{"compound": "B1 ZnS", "system": "gap: HSE06, wavelength: 633, thickness: 500", "method": "r2SCAN with independent particles and HSE06's gap, at 633 nm", "n at 633 nm (for ħω < direct Eg)": 2.97, "optical birefringence at λ = 633 nm (provided ħω is below the direct bandgap)": 0.000}